When tetragonal magnesium sodium tin sulfide (MgNa₂SnS₄) in I4̄, #82 is calculated with DFT (PBEsol) (remark: doubtful: it relaxed to a cell whose proportions differ from the given one's by over 8%), the bulk modulus B0 is 25 GPa.
We ran HSE06 hybrid DFT on Mg3Zn4S5Se2 in R3m (+2.4% shear strain between [0001] and [11-20]) and found that its computed smallest valence-to-conduction band gap at the same k-point is 2.944 eV, its energy relative to the unstrained structure is 0.776 meV/atom and its shear component of the stress tensor is 0.470 GPa.